Simulation summary

When Al3CuSi2Y3 [P-62m] is calculated with GGA-PBEsol, the elastic constant C33 is 176.9 GPa, the elastic constant C44 is 91.39 GPa, the Poisson's ratio (Hill average) is 0.224, the longitudinal speed of sound in a polycrystal is 6.256 km/s, the transverse speed of sound in a polycrystal is 3.731 km/s and the elastic Debye temperature is 463.3 K.